DFT results

DFT-r2SCAN predicts that RhHf7V7W5O48 in P1 has a V/N of 17.3 Å³/atom.
r2SCAN+rVV10 gives the (001) surface of NaSbSe2 in P21/c an ionization energy of 5.11 eV.
PET-MAD, on structures that it relaxed and DFT didn't gives the (100) surface plane of Cu2AgO4 in C2/m, No. 12 (remark: on (100), next to O) an E_ads(dissociated H2, adjacent fragments, MLIP//MLIP) of -1.94 eV.
DFT-HSE06 predicts that Al3BaNaN4 in P-1, No. 2 has a magnetization M of 0.00 Bohr magnetons per atom.
r2SCAN+rVV10 predicts that Sb8Te in P-3m1, No. 164 has a formation energy from the elements of 0.03 eV atom⁻¹.
DFT-r2SCAN predicts that interstitial H in ordered RuSb0.25As0.75 in Pm, No. 6 (remark: in a cell of 16 atoms) has a binding energy E_b of one inserted H atom of -0.37 eV and a change in cell volume induced by one extra hydrogen atom of 5.7 Å^3.
DFT-r2SCAN gives Be4KP3 in Cmcm, No. 63 a V/N of 14.7 Å³/atom.
DFT-r2SCAN predicts that Mg2Ta2Mo3N8 in Cmcm has a formation energy from the elements of -1.09 eV atom⁻¹.
G0W0 from r2SCAN predicts that Ti11Ba4O26 in P1, No. 1 has a calculated E_g^QP (G₀W₀) of 4.50 eV.
DFT-r2SCAN gives Ni3CaBaGe2 in Pmma, No. 51 a magnetization M of 0.00 Bohr magnetons per atom.
DFT-HSE06 predicts that Cu3Ge5P6 in I-43m has a calculated minimum direct band gap of 1.13 eV.
DFT-r2SCAN gives Mg2ZnBeTe4 in I-42m a V/N of 29.4 Å³/atom.
DFT-r2SCAN predicts that thallium fluorosilicate in P63mc, No. 186 has an incompressibility of 29 GPa.
DFT-r2SCAN gives ReUB4 in P-3m1, No. 164 (remark: the magnetic order is undecided) a magnetization M of 0.00 Bohr magnetons per atom.
r2SCAN+U predicts that Ti5O6 in Cc, No. 9 has an incompressibility of 157 GPa.
DFT-r2SCAN gives the (30-1) surface plane of ZrSc3O6 in P21/m, No. 11 a workfunction of 3.21 eV.
DD-RSH-CAM with spin-orbit coupling predicts that ordered In0.25Al0.75P in Pmn21, No. 31 has a calculated DD-RSH-CAM minimum direct gap minus fundamental gap of 0.14 eV.
r2SCAN+rVV10 predicts that HfGe2O6 in C2/c, No. 15 has a magnetization M of 0.00 Bohr magnetons per atom.
DFT-r2SCAN predicts that the (010) surface of IrSiP3 in Pc has an ionization energy of 5.38 eV.
DFT-r2SCAN predicts that a dilute Cu impurity in Mo3W4Ta2 in P4/nmm, No. 129 has a solution energy of Cu of 1.77 eV and a solution enthalpy ΔH_sol of Cu at the solid solubility limit of 1.77 eV.
DFT-r2SCAN predicts that a neutral N vacancy in wurtsalt ZnZrN2 in P3m1 has a total magnetic moment difference (cell with one vacancy minus perfect cell) of 0.00 μB.
DFT-r2SCAN predicts that the (110) surface plane of Sc4HfSiO20As4 in I41/a, No. 88 has a surface energy per unit area of 0.90 J/m².
r2SCAN+D4 predicts that the (0001) surface plane of β-copper monoiodide in P-3m1, No. 164 has a surface energy per unit area of 0.11 J/m².
r2SCAN+rVV10 gives SrNb6O16 in Amm2 a V/N of 12.8 Å³/atom.
DFT-r2SCAN gives SnSr4Si3N8 in P1, No. 1 a density ρ of 4.61 g cm⁻³, an E_hull (compound itself excluded from the hull) of 51 meV per atom and an atomization energy per atom of 5.04 eV atom⁻¹.
DFT-r2SCAN predicts that Rh2KP2 in I4/mmm, No. 139 has an incompressibility of 61 GPa.
DFT-r2SCAN gives the (10-11) surface of LiNd3SiS7 in P63 a surface energy per unit area of 0.86 J/m².
DFT-HSE06 predicts that GaAuO2 in R-3m, No. 166 has a calculated E_g of 1.05 eV.
band alignment in G0W0 (on r2SCAN's bands) gives the (001) surface plane of BaSrTe2O6 in P21, No. 4 a G₀W₀ ionisation potential (IP) of 6.92 eV and an electron affinity from one-shot GW of 0.94 eV.
DFT-r2SCAN gives Al2Ag6Co in I4/mmm, No. 139 (remark: the magnetic order is undecided) a magnetization M of 0.08 Bohr magnetons per atom.
DFT-r2SCAN gives Cu21IrRh6Mg14 in R-3, No. 148 a shear modulus of 49 GPa and a tensile modulus of 129 GPa.
r2SCAN+rVV10 gives the (33-1) surface plane of Cd2HgTe3 in Cc, No. 9 a surface energy per unit area of 0.33 J/m².